Calculated properties

SiC (silicon carbide) (F-43m), coherent twin interface on the (111) plane, rotational twin, 2% biaxial compressive strain in-plane, periodic images 36 Å apart by TASK on r²SCAN geometries (remark: not checked against measurements) -> calculated bandgap of the fault-free crystal 1.849 eV
bare TiN(100), diethyl sulfide adsorbed, 1.16 nm² cell by rev-vdW-DF2//r²SCAN+rVV10 (remark: not checked against measurements) -> adsorption energy for molecular (undissociated) adsorption, negative if favourable -0.94 eV
β-Ga2O3 (C2/m) with Zr on 2.5% of the Ga sites (9.5×10²⁰ cm⁻³), periodic array of neutral dopants, site beside 6 O, at the undoped r2SCAN lattice, no spin-orbit coupling by HSE06 on r²SCAN geometries (remark: not checked against measurements) -> Fermi level position above the conduction band edge of the undoped host in the rigid-band approximation (RBA) at the same electron count 1.044 eV, DOS at the Fermi level in the rigid-band approximation (undoped host, same electron density) 1.7e+21 per eV per cm³
O vacancy with 2 added H atoms near the amorphous Al2O3/amorphous InGaZn4O7 interface, a-Al2O3 side of interface 1, d = 0.7 Å by HSE06 (remark: one site in one model; includes a wider rearrangement of the stack; a lower structure may be missing; the passivant doesn't stay bonded at the defect; not checked against measurements) -> energy released on binding 2 free H atoms, for E_F = E_VBM of amorphous InGaZn4O7 10.32 eV, energy required to remove 2 H as free atoms, with E_F at the mid-gap of amorphous InGaZn4O7 7.85 eV, passivation energy gain relative to 2 free H atoms (positive = bound), for the Fermi level at E_C in a-InGaZn4O7 5.38 eV
the gas-phase reaction GeH3(NHtBu) → GeH3(NH2) + Me2C=CH2 by transition-state theory on CCSD(T)//PBE0-D3(BJ) (remark: not checked against measurements) -> decadic logarithm of k∞ in s⁻¹ at a temperature of 200 °C -18.2, decadic logarithm of k∞ in s⁻¹ at a temperature of 300 °C -12.7, decadic logarithm of k∞ in s⁻¹ at a temperature of 400 °C -8.8
the reaction 1/2 [IrCl3]2(g) + 1/2 SiH3CH3(g) → Ir(s) + 1/2 SiCl3CH3(g) + 3/2 HCl(g) by ωB97M(2) with measured sublimation enthalpies (remark: the same calculation in ωB97M-V missed its lab check) -> change in enthalpy on reaction, ΔH, at 298 K -3.23 eV
interstitial H near the a-ZrO2/a-SiO2 interface, d = 4.6 Å from interface 1 into a-ZrO2, bonding: 1 O (q = +1), 3 Zr (q = -1) by HSE06 (remark: one site in one model; one charge is only metastable; the glass itself may hold the carrier; the H stays a proton, with its electrons on the stack's own atoms; this method missed its lab check; includes rebonding) -> unrelaxed trap level (0 → +1, initial-state geometry) above the valence band top of amorphous ZrO2 3.65 eV, Franck-Condon shift in the final state of the 0 → +1 charge transition 1.67 eV, ΔQ = (Σ m_i ΔR_i²)^½ between charge states +1 and 0 7.2 amu^½ Å
theta-alumina (C2/m), V_O–V_Al center, charge 0, spin 1/2, on the Al site with 4 O at a mean 1.77 Å and the O site with 3 Al at a mean 1.83 Å, about Cs symmetry, nucleus: Al with 4 O at 1.75 to 1.81 Å, 3.13 Å from the atom with the most spin, mean of 2 alike by HSE06 (remark: the isotropic part lacks core polarization) -> ²⁷Al isotropic hyperfine coupling constant -1.05 MHz, ²⁷Al anisotropic hyperfine constant b (A∥ = a + 2b) 0.58 MHz